compound  symmetry  case  measured  method  remark  result
AlRu3Mo4  P4/mmm  -  -  AM05  -  density of states within about 0.2 eV of the Fermi level 0.867 states/eV per atom
LiRbS  P4/nmm  -  -  GLLB-SC  -  mean electron mass 0.38 electron masses
AlB2-type MnB2  P6/mmm  +1.5% uniaxial strain along [1-100]  unstrained MnB2 (P6/mmm): band gap = 0 eV (a metal, no gap)  MS2  -  calculated band gap 0.00 eV
N2SeS2O2  C2/c  at 0.5 GPa  -  HSE06+D3(BJ)  -  volume 17.2 Å³ per atom
AgTaTiC  R3m  -  -  r2SCAN+rVV10  -  density of states within about 0.2 eV of the Fermi level 0.363 states/eV per atom; mean Fermi velocity 2.455 10⁵ m/s; Drude plasma energy (mean over directions) 1.981 eV; Drude plasma energy (in the basal plane) 2.148 eV; Drude plasma energy (along c) 1.595 eV; resistivity times mean free path, ρλ (mean over directions) 41.42 10⁻¹⁶ Ω m²
Cd2In3GaO8  R-3m  -  -  HISS  -  calculated band gap 3.52 eV
B2 ScRu  Pm-3m  -  Young's modulus = 155 GPa (B2)  GGA-PBEsol  -  density of states within about 0.4 eV of the Fermi level 0.922 states/eV per atom; shear modulus (Hill average) 58.04 GPa; Young's modulus (Hill average) 155.0 GPa; elastic constant C11 260.8 GPa; elastic constant C12 104.3 GPa; elastic constant C44 47.44 GPa
In2Al3P5  I-4m2  -  -  PBE0  without LO-TO splitting  top optical phonon 459 cm⁻¹
Zr3Ir2CuAl3  P-62m  -  -  PET-MAD-S 1.6 (machine-learned potential)  -  volume 17.0 Å³ per atom
ScLiSSe  P3m1  -  -  DFT-LDA  -  hole mass (harmonic mean over directions) 0.387 m_e
VMg3O4  Cmmm  -  -  HSE  not the ground state  lattice constant a 5.986 Å; lattice constant b 8.466 Å; lattice constant c 3.003 Å; density 4.099 g/cm³; mean distance to the nearest neighbour 2.103 Å; mean distance from Mg to its 6 nearest neighbours 2.110 Å
Ca2OSe  I-42d  -  -  DFT-LDA  doubtful: it includes the strain energy of another functional's geometry  energy of formation -2.53 eV per atom
Li3Cs3P2  R-3m  -  -  r²SCAN  -  lowest optical phonon at the zone centre (negative if imaginary) 34.99 cm⁻¹; mean electronic relative permittivity 5.132; long-wavelength refractive index (mean over directions) 2.265; birefringence (extraordinary less ordinary index) 0.032
In2CuPtTi2  P-6m2  -  -  HSE  -  calculated band gap 0.00 eV
MgCu2HfTe4  I-42m  -3% biaxial strain in the (001) plane  -  r²SCAN  doubtful  static permittivity 11.0
GeSn6C  P3m1  +2.4% biaxial strain in the (0001) plane  -  HSE03  -  density of states within about 0.2 eV of the Fermi level 0.220 states/eV per atom; energy relative to the unstrained cell 10.24 meV/atom; mean in-plane stress, positive in tension 2.272 GPa
TlHSe  P-1  -  -  SCAN+rVV10  -  hole mass (harmonic mean over directions) 1.767 m_e
ZnHgMgSSe2  Cc  -  -  GGA-PBEsol  -  shear modulus (Hill average) 18.94 GPa; Young's modulus (Hill average) 51.13 GPa; highest zone-centre vibration of the computed cell 338.8 cm⁻¹; energy of mixing from Mg2ZnSSe2 and Hg2ZnSSe2 in the Imm2 structure 1.102 meV/atom; Poisson's ratio (Hill average) 0.350; longitudinal speed of sound in a polycrystal 3.876 km/s
Lu2Sc3In2N7  R3m  -  -  MACE-MPA-0 (machine-learned potential)  -  bulk modulus 182 GPa
Ti2SSe3  P-3m1  -  -  HSE  -  calculated band gap 0.00 eV
Mg2Si  Fm-3m  at 1.5 GPa  Mg2Si (antifluorite, Fm-3m) at ambient pressure: band gap = 0.77 eV (0 K, indirect)  SG4  -  calculated band gap 0.00 eV
Ge4S3Te  C2/m  -  -  evGW0@r2SCAN  doubtful: the gap is so narrow that the bands may be crossed or inverted  calculated band gap 0.12 eV
BiHgRbBrCl5  P1  -  -  LAK  doubtful: it includes the strain energy of another functional's geometry  energy of mixing from RbHgBiBr6 and RbHgBiCl6 in the P312 structure -3.859 meV/atom
Tl2ICl  Amm2  +1% biaxial strain in the (001) plane  -  rVV10  -  lattice constant a 5.091 Å; lattice constant b 4.585 Å; lattice constant c 12.46 Å; density 6.524 g/cm³; mean distance to the nearest neighbour 3.154 Å; shortest distance from Tl to its first shell of neighbours 2.993 Å